Formula & Symmetry & System & Theory & Result \\
\hline
intermetallic W$_{2}$PtPd$_{3}$ & Pmm2 & - & DFT (PBEsol) & density of states within about 0.2 eV of the Fermi level 0.551 states/eV per atom; shear modulus (Hill average) 131.1 GPa; Young's modulus (Hill average) 340.9 GPa; Poisson's ratio (Hill average) 0.300; longitudinal speed of sound in a polycrystal 5.255 km/s; transverse speed of sound in a polycrystal 2.809 km/s \\
Cs$_{3}$F$_{2}$Br & P-3m1 & biaxial ε$_{∥}$ = -1.5%, (10-10) plane & DFT (PBEsol) & lowest optical phonon at the zone centre (negative if imaginary) 38.43 cm⁻¹; mean electronic relative permittivity 2.635; long-wavelength refractive index (mean over directions) 1.623 \\